* LiScO₂ (space group I4₁/amd, tetragonal): DFT-PBEsol (remark: without LO-TO splitting) highest zone-center phonon 510 cm⁻¹